{"formula": "GaAl2As3", "sg": "R3", "xc": "r²SCAN+D3(BJ)", "hole mass (harmonic mean over directions) [m_e]": 0.267}
{"formula": "SnMg4SiO8", "sg": "P3m1", "xc": "HSE06", "calculated smallest direct gap [eV]": 4.803}
{"formula": "ZnAg2SiO4", "sg": "Pc", "case": "-1% strain applied along the [001] axis", "xc": "HSE06", "calculated smallest direct gap [eV]": 2.291, "energy relative to the unstrained cell [meV/atom]": 0.288, "uniaxial stress, positive in tension [GPa]": -0.695}
{"formula": "TaZr3CN3", "sg": "Amm2", "xc": "PBEsol", "lowest optical phonon at the zone centre (negative if imaginary) [cm⁻¹]": 117.2}
{"formula": "B4 MgSe", "case": "ε_biax = -2.4% in the (10-10) plane", "xc": "PET-MAD-S 1.6 (machine-learned potential)", "energy relative to the unstrained cell [meV/atom]": 6.505, "mean in-plane stress, positive in tension [GPa]": -1.629}
{"formula": "Sr2AsPS6", "sg": "R3", "xc": "rVV10", "energy of formation [eV per atom]": -1.08}
{"formula": "Co2CaO6", "sg": "P-31m", "case": "+0.75% strain applied along the [11-20] axis", "xc": "HSE06", "net moment [μB per atom]": 0.44}
{"formula": "TiAg2", "sg": "P4/nmm", "xc": "LDA", "elastic constant C44 [GPa]": 65.67, "Poisson's ratio (Hill average)": 0.381, "longitudinal speed of sound in a polycrystal [km/s]": 4.513, "transverse speed of sound in a polycrystal [km/s]": 1.977, "elastic Debye temperature [K]": 263.8}
{"formula": "BaNbRhAs2", "sg": "I-4m2", "xc": "PBEsol", "remark": "without LO-TO splitting", "top optical phonon [cm⁻¹]": 262}
{"formula": "HfMnCu3Zn", "sg": "R3m", "xc": "LDA", "remark": "not the ground state", "density of states within about 0.4 eV of the Fermi level [states/eV per atom]": 0.841, "spin polarisation near the Fermi level [%]": -47.59, "largest spin moment on one atom [μB]": 2.435}
{"formula": "ordered Cd0.75Zn0.25Se", "sg": "R3m", "case": "4 GPa", "xc": "optB88-vdW", "calculated band gap [eV]": 0.59}
{"formula": "MoReSSe3", "sg": "P3m1", "xc": "rVV10", "bulk modulus [GPa]": 47}
{"formula": "ordered Sr0.5Ca1.5Cu", "sg": "P4mm", "xc": "r²SCAN+SOC", "density of states within about 0.2 eV of the Fermi level [states/eV per atom]": 0.889}
{"formula": "ZnHgSTe", "sg": "I2_12_12_1", "case": "+0.75% strain applied along the [001] axis", "xc": "r2SCAN", "calculated smallest direct gap [eV]": 0.664}
{"formula": "NbSi5Mo2Ru4", "sg": "I4/mmm", "xc": "HSE06", "volume [Å³ per atom]": 13.2}
{"formula": "AlTa2C MAX phase", "case": "+2.4% equibiaxial strain in (10-10), other strain components zero", "xc": "PBEsol", "density of states within about 0.2 eV of the Fermi level [states/eV per atom]": 0.364, "energy relative to the unstrained cell [meV/atom]": 23.35, "mean in-plane stress, positive in tension [GPa]": 10.24}
{"formula": "BeMgSn2As4", "sg": "I-42m", "xc": "LDA (VWN)", "remark": "doubtful: the gap is so narrow that the bands may be crossed or inverted", "calculated smallest direct gap [eV]": 0.068}
{"formula": "CuRuZr4", "sg": "Cmmm", "case": "ε_biax = +0.5% in the (100) plane", "xc": "r2SCAN", "lattice constant a [Å]": 4.604, "lattice constant b [Å]": 10.82, "lattice constant c [Å]": 4.645, "density [g/cm³]": 7.602, "mean distance to the nearest neighbour [Å]": 2.830, "shortest distance from Zr to its first shell of neighbours [Å]": 2.827}
{"formula": "AlCuS2", "sg": "P6_3/mmc", "experiment": "AlCuS2 (chalcopyrite, I-42d): band gap = 3.49 eV", "xc": "DSH", "calculated smallest direct gap [eV]": 3.339}
{"formula": "ZnKSb", "sg": "P4/nmm", "xc": "PBEsol", "bulk modulus [GPa]": 26}
{"formula": "AuV", "sg": "P4/nmm", "case": "using the TiAu cell parameters", "xc": "v2-sregTM", "density of states within about 0.2 eV of the Fermi level [states/eV per atom]": 0.766, "mean Fermi velocity [10⁵ m/s]": 3.216, "spin polarisation near the Fermi level [%]": 17.63, "largest spin moment on one atom [μB]": 0.765}
{"formula": "pyrite PtN2", "case": "+1.5% strain applied along the [001] axis", "xc": "r2SCAN", "lowest optical phonon at the zone centre (negative if imaginary) [cm⁻¹]": 176.2, "mean electronic relative permittivity": 18.63, "long-wavelength refractive index (mean over directions)": 4.316}
{"formula": "Na3ClF2", "sg": "P-3m1", "xc": "HSE06", "remark": "without LO-TO splitting", "top optical phonon [cm⁻¹]": 322}
{"formula": "Pd3Ba2P", "sg": "Pmm2", "xc": "r²SCAN+rVV10", "remark": "doubtful: it includes the strain energy of another functional's geometry", "energy of formation [eV per atom]": -0.77}